DFT results

r²SCAN+rVV10 with HSE06 band edges predicts that a CaS(100) [Fm-3m]/InGaP2(001) [P-4m2] [zincblende (100)] heterostructure has a valence band offset ΔEv (positive if lower in the substrate) of -1.44 eV and a conduction band offset ΔEc (positive if lower in the substrate) of 0.176 eV.
r²SCAN+rVV10 with HSE06 band edges predicts that a Si(100) [Fd-3m]/RuP2(101) [Pnnm] heterostructure has a valence band offset ΔEv (positive if lower in the substrate) of 0.286 eV and a conduction band offset ΔEc (positive if lower in the substrate) of 0.356 eV.
r²SCAN+rVV10 with HSE06 band edges predicts that a SrS(100) [Fm-3m]/GeTe(100) [Fm-3m] heterostructure has a valence band offset ΔEv (positive if lower in the substrate) of -2.09 eV and a conduction band offset ΔEc (positive if lower in the substrate) of 1.05 eV.
r²SCAN+rVV10 with HSE06 band edges gives a HfS2(0001) [P-3m1]/InSe(0001) [R3m] heterostructure a valence band offset ΔEv (positive if lower in the substrate) of -0.870 eV and a conduction band offset ΔEc (positive if lower in the substrate) of -0.148 eV.
r²SCAN+rVV10 with HSE06 band edges gives Pnma YAlO3(001) on R-3 MgTiO3(10-14), fit 2 a valence band offset ΔEv (positive if lower in the substrate) of -0.113 eV and a conduction band offset ΔEc (positive if lower in the substrate) of 1.98 eV.
r²SCAN+rVV10 with HSE06 band edges gives Imma Zn2SnO4(100) [spinel (110)] on P42/nmc HfO2(100) a valence band offset ΔEv (positive if lower in the substrate) of 0.811 eV and a conduction band offset ΔEc (positive if lower in the substrate) of -2.68 eV.
r²SCAN+rVV10 with HSE06 band edges gives an AlF3(10-14) [R-3c]/Ge(110) [Fd-3m] heterostructure a valence band offset ΔEv (positive if lower in the substrate) of -7.62 eV and a conduction band offset ΔEc (positive if lower in the substrate) of 2.45 eV.
r²SCAN+rVV10 with HSE06 band edges gives a LaOCl(001) [P4/nmm]/KErS2(10-14) [R-3m] heterostructure (remark: 4f levels left out) a valence band offset ΔEv (positive if lower in the substrate) of -1.88 eV and a conduction band offset ΔEc (positive if lower in the substrate) of 0.519 eV.
r²SCAN+rVV10 with HSE06 band edges predicts that a GeTe(111) [Fm-3m]/CsICl2(11-20) [R-3m] heterostructure has a valence band offset ΔEv (positive if lower in the substrate) of 2.43 eV and a conduction band offset ΔEc (positive if lower in the substrate) of -0.496 eV.
r²SCAN+rVV10 with HSE06 band edges predicts that a MgF2(101) [P42/mnm]/GeTe(11-20) [R3m] heterostructure, fit 2 has a valence band offset ΔEv (positive if lower in the substrate) of -5.61 eV and a conduction band offset ΔEc (positive if lower in the substrate) of 3.32 eV.
r²SCAN+rVV10 with HSE06 band edges predicts that a LiF(100) [Fm-3m]/CdS(110) [F-43m] heterostructure has a valence band offset ΔEv (positive if lower in the substrate) of -3.52 eV and a conduction band offset ΔEc (positive if lower in the substrate) of 6.22 eV.
r²SCAN+rVV10 with HSE06 band edges gives R-3m RbNdS2(10-14) on R-3m RbYS2(10-14) (remark: 4f levels left out) a valence band offset ΔEv (positive if lower in the substrate) of -0.0454 eV and a conduction band offset ΔEc (positive if lower in the substrate) of -0.191 eV.